CH3Cl adsorbed on Cu(111) by rev-vdW-DF2 → shortest bond from adsorbate Cl to surface Cu 2.62 Å, C-H bond length within the adsorbate 1.09 Å, C-Cl bond length within the adsorbate 1.81 Å